Calculated properties

We ran r²SCAN+U shifted to the HSE06 gap on Co3BiO8 in No. 4 and found that its computed absorption threshold measured from the band-gap energy is 0.05 eV, its E_onset (direct absorption, α = 10/μm) is 2.73 eV, its direct-transition absorption coefficient α(589 nm) is 0.83 per μm and its ideal PCE at 0.5 μm absorber thickness (direct transitions only) is 18.7 %.